Computed values

In8RhLa2 (P4/mmm), r²SCAN geometry | LAK + Boltzmann transport with a constant mean free path (remark: the same calculation in r2SCAN missed its lab check; so anisotropic that a polycrystal's value can lie far from the mean) | initial slope dρ_H/dB of the ordinary Hall resistivity for B ∥ a at 295 K (negative if electron-like) -4.21 ×10⁻¹⁰ m³/C | ordinary Hall resistivity per unit field ρH/B at 295 K for weak B along c (negative for electron-like conduction) -4.08 ×10⁻¹⁰ m³/C | ordinary ⟨RH⟩ (295 K, B → 0, orientation average) -4.17 ×10⁻¹⁰ m³/C
Ni12Y2P7 (P-6), r²SCAN geometry | PBEsol + Boltzmann transport with a constant relaxation time (remark: the same calculation in r2SCAN missed its lab check on Hall coefficients for a constant mean free path; so anisotropic that a polycrystal's value can lie far from the mean) | initial slope dρ_H/dB of the ordinary Hall resistivity for B ∥ a at 295 K (negative if electron-like) 2.01 ×10⁻¹⁰ m³/C | ordinary Hall resistivity per unit field ρH/B at 295 K for weak B along c (negative for electron-like conduction) 7.35 ×10⁻¹⁰ m³/C | ordinary ⟨RH⟩ (295 K, B → 0, orientation average) 3.79 ×10⁻¹⁰ m³/C
NiZrH (Cmcm), DFT-r2SCAN optimised structure, a0 < c0 < b0 | r²SCAN + Boltzmann transport with a constant relaxation time (remark: this method missed its lab check on Hall coefficients for a constant mean free path; so anisotropic that a polycrystal's value can lie far from the mean) | initial slope dρ_H/dB of the ordinary Hall resistivity for B ∥ a at 295 K (negative if electron-like) -0.411 ×10⁻¹⁰ m³/C | ordinary low-field Hall coefficient RH for B ∥ b at 295 K (negative for electrons) 0.454 ×10⁻¹⁰ m³/C | ordinary Hall resistivity per unit field ρH/B at 295 K for weak B along c (negative for electron-like conduction) 2.37 ×10⁻¹⁰ m³/C | ordinary ⟨RH⟩ (295 K, B → 0, orientation average) 0.806 ×10⁻¹⁰ m³/C
La4C5Cl2 (C2/m), r2SCAN-optimized geometry with lattice parameters b < c < a | r²SCAN+SOC + Boltzmann transport with a constant relaxation time (remark: the same calculation in r2SCAN missed its lab check on Hall coefficients for a constant mean free path) | ordinary ⟨RH⟩ (295 K, B → 0, orientation average) -8.22 ×10⁻¹⁰ m³/C
MoZrSi (Pnma), after r2SCAN structural relaxation, unit cell with b < a < c | HSE06 + Boltzmann transport with a constant relaxation time (remark: the same calculation in r2SCAN missed its lab check on Hall coefficients for a constant mean free path; a component's sign depends on the scattering that is assumed) | initial slope dρ_H/dB of the ordinary Hall resistivity for B ∥ a at 295 K (negative if electron-like) 0.047 ×10⁻¹⁰ m³/C | ordinary low-field Hall coefficient RH for B ∥ b at 295 K (negative for electrons) -7.88 ×10⁻¹⁰ m³/C | ordinary Hall resistivity per unit field ρH/B at 295 K for weak B along c (negative for electron-like conduction) 4.20 ×10⁻¹⁰ m³/C | ordinary ⟨RH⟩ (295 K, B → 0, orientation average) -1.21 ×10⁻¹⁰ m³/C
rock-salt YP, r²SCAN geometry | r²SCAN+SOC + Boltzmann transport with a constant relaxation time (remark: the same calculation in r2SCAN missed its lab check on Hall coefficients for a constant mean free path) | weak-field ordinary Hall coefficient at 295 K -33.3 ×10⁻¹⁰ m³/C
LiIrGa2 (Fm-3m) | RPBE + Boltzmann transport with electron-phonon scattering (remark: the same calculation in r2SCAN missed its lab check on Hall coefficients for a constant mean free path) | weak-field ordinary Hall coefficient at 295 K 1.17 ×10⁻¹⁰ m³/C | phonon-limited Hall mobility μH at 295 K 5.8 cm² V⁻¹ s⁻¹
Ga3Ti2 (P4/m), r²SCAN geometry | r²SCAN+SOC + Boltzmann transport with a constant relaxation time (remark: the same calculation in r2SCAN missed its lab check on Hall coefficients for a constant mean free path; the mean Hall coefficient's sign depends on the scattering that is assumed) | initial slope dρ_H/dB of the ordinary Hall resistivity for B ∥ a at 295 K (negative if electron-like) 0.196 ×10⁻¹⁰ m³/C | ordinary Hall resistivity per unit field ρH/B at 295 K for weak B along c (negative for electron-like conduction) -1.99 ×10⁻¹⁰ m³/C | ordinary ⟨RH⟩ (295 K, B → 0, orientation average) -0.531 ×10⁻¹⁰ m³/C
NaCl-type HgTe, r²SCAN geometry | PBEsol + Boltzmann transport with a constant relaxation time (remark: the same calculation in r2SCAN missed its lab check on Hall coefficients for a constant mean free path; without dispersion, so weakly bound layers or chains may lie too far apart; the lattice has imaginary phonons at 295 K in one or more functionals; the mean Hall coefficient's sign depends on the scattering that is assumed) | weak-field ordinary Hall coefficient at 295 K -1.75 ×10⁻¹⁰ m³/C
Ti6O (P-31m), r2SCAN structure | r²SCAN + Boltzmann transport with a constant relaxation time (remark: this method missed its lab check on Hall coefficients for a constant mean free path; the mean Hall coefficient's sign depends on the scattering that is assumed; so anisotropic that a polycrystal's value can lie far from the mean) | initial slope dρ_H/dB of the ordinary Hall resistivity for B ∥ a at 295 K (negative if electron-like) -1.95 ×10⁻¹⁰ m³/C | ordinary Hall resistivity per unit field ρH/B at 295 K for weak B along c (negative for electron-like conduction) -1.24 ×10⁻¹⁰ m³/C | ordinary ⟨RH⟩ (295 K, B → 0, orientation average) -1.71 ×10⁻¹⁰ m³/C
rock-salt YBi (Fm-3m), r2SCAN structure | HSE06 + Boltzmann transport with a constant mean free path (remark: the same calculation in r2SCAN missed its lab check; without dispersion, so weakly bound layers or chains may lie too far apart; the mean Hall coefficient's sign depends on the scattering that is assumed) | weak-field ordinary Hall coefficient at 295 K -13.6 ×10⁻¹⁰ m³/C
Al3Hf3C5 (P63/mmc), r²SCAN geometry | LAK + Boltzmann transport with a constant relaxation time (remark: the same calculation in r2SCAN missed its lab check on Hall coefficients for a constant mean free path; so anisotropic that a polycrystal's value can lie far from the mean; numerically unsure, as it hardly conducts in one direction) | initial slope dρ_H/dB of the ordinary Hall resistivity for B ∥ a at 295 K (negative if electron-like) -6.38 ×10⁻¹⁰ m³/C | ordinary Hall resistivity per unit field ρH/B at 295 K for weak B along c (negative for electron-like conduction) -5.23 ×10⁻¹⁰ m³/C | ordinary ⟨RH⟩ (295 K, B → 0, orientation average) -6.00 ×10⁻¹⁰ m³/C
PtBaAs2 (Cmcm), r2SCAN-relaxed structure, c < a < b | PBEsol + Boltzmann transport with a constant mean free path (remark: the same calculation in r2SCAN missed its lab check; so anisotropic that a polycrystal's value can lie far from the mean) | initial slope dρ_H/dB of the ordinary Hall resistivity for B ∥ a at 295 K (negative if electron-like) -6.69 ×10⁻¹⁰ m³/C | ordinary low-field Hall coefficient RH for B ∥ b at 295 K (negative for electrons) 1.52 ×10⁻¹⁰ m³/C | ordinary Hall resistivity per unit field ρH/B at 295 K for weak B along c (negative for electron-like conduction) 9.02 ×10⁻¹⁰ m³/C | ordinary ⟨RH⟩ (295 K, B → 0, orientation average) 1.28 ×10⁻¹⁰ m³/C
Ni4YB (P6/mmm), r²SCAN geometry | LAK + Boltzmann transport with a constant mean free path (remark: the same calculation in r2SCAN missed its lab check; a component's sign depends on the scattering that is assumed; so anisotropic that a polycrystal's value can lie far from the mean) | initial slope dρ_H/dB of the ordinary Hall resistivity for B ∥ a at 295 K (negative if electron-like) 0.781 ×10⁻¹⁰ m³/C | ordinary Hall resistivity per unit field ρH/B at 295 K for weak B along c (negative for electron-like conduction) -0.873 ×10⁻¹⁰ m³/C | ordinary ⟨RH⟩ (295 K, B → 0, orientation average) 0.230 ×10⁻¹⁰ m³/C
Cd3Y (Cmcm), r2SCAN-relaxed structure, c < a < b | HSE06 + Boltzmann transport with a constant relaxation time (remark: the same calculation in r2SCAN missed its lab check on Hall coefficients for a constant mean free path; the mean Hall coefficient's sign depends on the scattering that is assumed) | initial slope dρ_H/dB of the ordinary Hall resistivity for B ∥ a at 295 K (negative if electron-like) -1.38 ×10⁻¹⁰ m³/C | ordinary low-field Hall coefficient RH for B ∥ b at 295 K (negative for electrons) -1.30 ×10⁻¹⁰ m³/C | ordinary Hall resistivity per unit field ρH/B at 295 K for weak B along c (negative for electron-like conduction) 0.653 ×10⁻¹⁰ m³/C | ordinary ⟨RH⟩ (295 K, B → 0, orientation average) -0.676 ×10⁻¹⁰ m³/C
PbPdY (P-62m), r²SCAN geometry | HSE06 + Boltzmann transport with a constant mean free path (remark: the same calculation in r2SCAN missed its lab check; so anisotropic that a polycrystal's value can lie far from the mean) | initial slope dρ_H/dB of the ordinary Hall resistivity for B ∥ a at 295 K (negative if electron-like) -0.258 ×10⁻¹⁰ m³/C | ordinary Hall resistivity per unit field ρH/B at 295 K for weak B along c (negative for electron-like conduction) 29.2 ×10⁻¹⁰ m³/C | ordinary ⟨RH⟩ (295 K, B → 0, orientation average) 9.55 ×10⁻¹⁰ m³/C